First-principles data

Crystal & Symmetry & Functional & Remark & Energy of mixing ΔE_mix (reference states: Mg₂BiAsO₆ and Mg₂SbAsO₆, both in space group Cmcm) [meV/atom] \\
\hline
As₂BiMg₄O₁₂Sb & Amm2, #38 & MACE-MPA-0 (machine-learned potential) & doubtful: the cell and its end members may not have kept one structure & -1.758 \\